When AlN:Ga,Lu (8.33 and 8.33 cat%, respectively), layered hexagonal structure with the layers fixed flat (zero pressure, one Al₄₀Ga₄Lu₄N₄₈ SQS) is calculated with r²SCAN+rVV10, the volume per cation site is 20.56 Å³ and the c/a ratio is 1.268.
When a Si vacancy near the interface of nitridated SiO₂ with the polar faces of 4H-SiC (3.2 Å into 4H-SiC from interface 1, Si face (0001) of 4H-SiC against nitrided SiO₂) is calculated with HISS (remark: one site in one model; the defect moves or rebonds away from this site; its rebonding leaves an atom further out short of a bond; a broken-symmetry spin state; the same calculation in HSE06 missed its lab check), the transition level above valence band of 4H-SiC (+1/0) is 2.10 eV.
We ran r²SCAN on r²SCAN+rVV10 geometries on a surface Mo atom (bonded to 10 Mo, and to O of the adsorbate; 0.1 Å above the adsorbate-free surface's top heavy atom; one of 2 alike) beside intact adsorbed tBuOH on clean Mo(110) (coverage = 0.89/nm2) and found that its Bader charge of Mo (ground state) is 0.10 e and its Bader charge of Mo (with the core hole, counting its charge) is -0.32 e.
We ran r²SCAN ΔSCF on an In atom (with a share of the trapped electrons; neighbours O at 2.14, 2.22, 2.27 and 2.36 Å; nearest metal In at 2.84 Å; 1.84 Å from the defect) at an O vacancy holding one H (charge -1; as H on metal; the missing O was bonded to 2 In and 1 Ga; nearest metals In at 1.8 Å, In at 1.8 Å, Ga at 2.1 Å, In at 3.1 Å and Ga at 3.2 Å) in amorphous oxide with a metal composition of In:Ga:Zn = 4:2:3 (remark: not checked against measurements; a learned potential made the glass; it may ionize in a larger cell; metals trap two of the electrons, and in HSE06 such forms are almost never as stable as charge +1; without the cell's charged background, about 0.2 eV higher per unit of positive charge) and found that its core-level In 3d binding-energy shift (relative to its element's mean in the defect-free film) is -0.16 eV.
When wurtzite-structure AlN with 6.25% cation-site occupancy by zirconium and 2.08% charge-compensating metal-site vacancies (ε = -2% (biaxial), (0001) film, Al₄₄Zr₃N₄₈ SQS supercell, collective wurtzite-to-wurtzite inversion via the layered-hexagonal geometry) is calculated with DFT-PBEsol (remark: not checked against measurements), the switching barrier is 433.9 meV per formula unit, the energy of the reversed state relative to the start, with the dopants left in place is 0.2 meV per formula unit and the spontaneous polarization (half the charge switched along c) is 135.6 μC/cm².
When interstitial H in a non-crystalline In-W-Zn mixed oxide (In:W:Zn = 3:1:2 by moles of metal) (structure 6, 155 atoms per cell) is calculated with HISS + transition-state theory with r²SCAN prefactors (remark: a learned potential made the glass; the activation energy is too high, to judge by measurements on In-Ga-Zn oxides), the activation energy of the defect's diffusivity (charge +1, 100 to 400 °C) is 1.25 eV and the log10 of the diffusivity's Arrhenius prefactor in cm²/s (charge +1, 100 to 400 °C) is -0.9.
We ran r²SCAN+rVV10 on rev-vdW-DF2 geometries on an ordered monolayer of the thiol C8H18S (R-SH → RS* + ½ H2, R = octyl) on bare WC(0001), ending in W (molecules packed at 5.47 per nm², 2 to a cell) (remark: this kind of calculation missed its lab check; such changes were mostly too negative) and found that its change in work function on coating is -2.62 eV.
When Si₃N₄/GaN(1-100) interface with a nearby nitrogen vacancy (0.5 Å into GaN from interface 2, local environment 3 Ga + 1 Si) is calculated with HISS (remark: one site in one model; the same calculation in HSE06 missed its lab check), the effective correlation energy U (charge 0) is -0.03 eV, the effective correlation energy U (charge -1) is 1.87 eV and the effective correlation energy U (charge -2) is -0.23 eV.
We ran PBEsol ΔSCF on r²SCAN+rVV10 geometries on a surface Ti atom (bonded to 5 O, and to O of the adsorbate; 1.5 Å below the adsorbate-free surface's top heavy atom) beside the adsorbed product of the step O-H* + MoO2Cl2 → O-MoO2Cl* + HCl on (001)-oriented anatase TiO₂ after surface hydroxylation (4.7 × 10¹⁴ terminal OH groups/cm²) (coverage = 0.78/nm2) (remark: its lab check passed, but had no case like this; the real surface's full reconstruction is left out; the product may have lower forms; less sure for a transition metal in a compound) and found that its core-level Ti 2p3/2 binding-energy shift (relative to the substrate's own line) is 0.03 eV.
When the product complex of the gas-phase ligand exchange MoOF4 + Al(N(CH3)2)3 → MoO(N(CH3)2)F3 + Al(N(CH3)2)2F (multiplicity: singlet) is calculated with ωB97X-D3(BJ), the Mo-F distance (bond that the reaction breaks) is 4.22 Å, the Mo-F Mayer bond order (bond that the reaction breaks) is 0.00, the Al-N distance (bond that the reaction breaks) is 1.96 Å, the Al-N Mayer bond order (bond that the reaction breaks) is 0.57, the Mo-N distance (bond that the reaction forms) is 2.14 Å and the Mo-N Mayer bond order (bond that the reaction forms) is 0.69.
When polar orthorhombic HfO₂ (space group 29) with cation-site Sc at 12.5% and compensating O vacancies on 3.12% of the O sublattice (uniform cation-plane-crossing switching path through Pbcm (oxygen crosses), (001) film, ε_biax = -2%, one quasirandom Hf₂₈Sc₄O₆₂ cell) is calculated with DFT (LDA) (remark: the same calculation in r2SCAN+rVV10 missed its lab check; includes an atom's hop to another site; real films switch at far lower fields), the intrinsic coercive field from the path's steepest slope (forward) is 18.3 MV/cm and the intrinsic coercive field from the path's steepest slope (backward) is 18.7 MV/cm.
When a Cl atom (in Cl2Ti; bonded to Ti, and to W of the surface; one of 2 alike) of the adsorbed product of the step TiCl3* → TiCl2* + Cl* (earlier: TiCl4 dissociates at its bond to Cl) on clean W(110) (coverage = 0.88/nm2) is calculated with r²SCAN ΔSCF on r²SCAN+rVV10 geometries (remark: not checked against measurements; the product may have lower forms), the core-level Cl 2p3/2 binding-energy shift (relative to Cl bonded to Ti in gaseous TiCl4, after adding the adsorbate-free surface's work function) is -2.21 eV, the initial-state part of the Cl 2p3/2 shift (relative to Cl bonded to Ti in gaseous TiCl4, after adding the adsorbate-free surface's work function) is 0.12 eV and the final-state (screening) part of the Cl 2p3/2 shift (relative to Cl bonded to Ti in gaseous TiCl4, after adding the adsorbate-free surface's work function) is -2.33 eV.